crystal & system & theory & remark & Mo 3d5/2 binding energy (referenced to the Fermi level, calibrated to one measured line) [eV] & ΔBE(Mo 3d5/2) vs. the substrate peak [eV] \\
\hline
pristine Mo(110) & surface Mo atom (bonded to 10 Mo, and to 3 C of the adsorbate; 0.1 Å above the adsorbate-free surface's top heavy atom) beside reacted hexafluorobutadiene (split into C4F4 (on Mo) and 2 × F (on Mo)), coverage 0.89 per nm² & RPBE ΔSCF on r2SCAN+rVV10 geometries & its lab check passed, but had no case like this; other products may be lower & 227.82 & -0.08 \\